Calculated properties

Q: What does DFT-LDA give for Cd2Zn8S8TeSe in Pm (remark: doubtful: it includes the strain energy of another functional's geometry)?
A: The mixing energy relative to CdZn4S4Te and CdZn4S4Se in the R3m structure is 0.403 meV atom⁻¹.